Calculated properties

We ran RPBE ΔSCF on r2SCAN+rVV10 geometries on a surface Ti atom (bonded to 6 N; 2.3 Å below the surface's top heavy atom; one of 12 alike) of bare TiN(111), ending in Ti (remark: its lab check passed, but had no case like this; its calibration, in a metal, may not carry over) and found that its core-level Ti 2p3/2 binding energy (from the Fermi level, calibrated to one measured line) is 454.69 eV.
When the transition state of the gas-phase protolysis MoH2Cp2 + HI → MoHCp2I + H2 (singlet path) is calculated with ωB97X-D3(BJ), the magnitude of the imaginary frequency is 603 cm-1, the Mo-H distance (additional bond between the two reactants) is 2.45 Å, the Mo-H Mayer bond order (additional bond between the two reactants) is 0.17 and the total Hirshfeld charge on the first reactant's atoms is 0.57 e.
We ran PBEsol + Landauer transport on the Σ3 (77-2)/(1 1 10)[1-10] asymmetric tilt grain boundary in bcc Ta (remark: the same calculation in r2SCAN missed its lab check) and found that its specific resistance is 0.580 fΩ m², its mean electron reflection probability (incident from the (77-2) grain) is 50.2 %, its mean electron reflection probability (incident from the (1 1 10) grain) is 51.6 % and its Landauer conductance per area is 0.8773 ×10¹⁵ S/m².
We ran ωB97M-V//PBE0-D3(BJ) on the gas-phase reaction ScMe3 + NH3 → ScMe2(NH2) + CH4 (remark: not checked against measurements) and found that its reaction enthalpy at 298 K is -126.7 kJ/mol, its Gibbs energy of reaction at 298 K and 1 bar is -118 kJ/mol, its Gibbs energy of reaction at 500 K and 1 bar is -113 kJ/mol and its Gibbs energy of reaction at 700 K and 1 bar is -108 kJ/mol.
When Al(CH3)ClF adsorbate on RuAl(100), Al-terminated is calculated with detailed balance with unit sticking on r2SCAN+rVV10//rev-vdW-DF2 (remark: the same calculation in rev-vdW-DF2 missed its lab check on binding energies), the log10 of the desorption rate constant in s⁻¹ (200 °C) is -8.1, the log10 of the desorption rate constant in s⁻¹ (300 °C) is -3.5 and the log10 of the desorption rate constant in s⁻¹ (400 °C) is -0.4.
When F atom adsorbed on Mo(110) at a N precoverage of 8.0 nm⁻² (1.12 nm² cell) is calculated with RPBE//rev-vdW-DF2 (remark: the same calculation in rev-vdW-DF2 missed its lab check on clean surfaces), the adsorption energy (negative if bound) is -4.00 eV and the change in adsorption energy from the clean surface (positive if weaker) is 0.61 eV.
When intact adsorbed NH on uncovered (111) face of copper (coverage 1.14 per nm²) is calculated with r2SCAN on r2SCAN+rVV10 geometries, the work function with the adsorbate is 4.62 eV.
We ran r²SCAN on zirconium-doped wurtzite AlN (6.25% of the cation sites) with 2.08% compensating cation vacancies ((0001) film at +2% biaxial strain, one quasi-random Al44Zr3N48 cell) (remark: not checked against measurements) and found that its static permittivity perpendicular to c (at fixed strain) is 8.72 and its static permittivity along c (at fixed strain) is 12.11.